Task: estimate the r2SCAN meta-GGA result for CSi3 [#115].
Answer: bulk modulus 133 GPa

Q: What does AM05 give for Yb2PdAuSb2 [#115] (remark: doubtful: it includes the strain energy of another functional's geometry)?
A: The ΔE_f is -0.93 eV/atom.

Q: What does AM05 give for Ca4RhAl3 [#25] (on the lattice of Ca4RhGa3)?
A: The electronic density of states near the Fermi level (within about 0.2 eV) is 0.623 states/eV per atom.

Experimentally, unstrained Cr2GaC (Cr2AlC type, P63/mmc) has a band gap of 0 eV (a metal, no gap).
Q: What does vdW-DF-cx give for Cr2GaC MAX phase [P63/mmc] (+3% uniaxial strain along [0001])?
A: The computed E_gap is 0.00 eV.

Q: What does r2SCAN+D4+SOC give for Cd2Hg2STe3 [#156] (-0.5% biaxial strain in the (0001) plane)?
A: The strain energy is 0.377 meV per atom and the ⟨σ_∥⟩ (tension positive) is -0.377 GPa.

Q: What does PBEsol+D3 give for K4NaLiB2P4 [#8] (at 3 GPa)?
A: The direction-averaged hole mass m_h (harmonic mean) is 0.976 m₀.

Q: What does MACE-MPA-0 (machine-learned potential) give for CsHfI3 [#194] (remark: without LO-TO splitting)?
A: The highest phonon wavenumber at q = 0 (without LO–TO splitting) is 134 cm^-1.

Q: What does TASK give for Ru3Si [#225]?
A: The magnetization M is 0.82 μ_B/atom.

Task: estimate the optPBE-vdW result for BaSrBi4O12 [#12] (+1.6% biaxial strain in the (001) plane) (remark: doubtful).
Answer: direction-averaged hole mass m_h (harmonic mean) 4.230 m₀

Task: estimate the HSE06 hybrid DFT result for CuAlSiTe4 [#82] (-3% biaxial strain in the (001) plane, other dimensions held).
Answer: computed lowest direct band-gap energy E_dir 2.126 eV

Task: estimate the DFT (PBEsol) result for Cs4Ca4AsPSb2 [#42].
Answer: atomic volume 38.3 Å³/atom

Q: What does TASK give for H3Se2 [#1] (at 3 GPa)?
A: The computed lowest direct band-gap energy E_dir is 3.326 eV.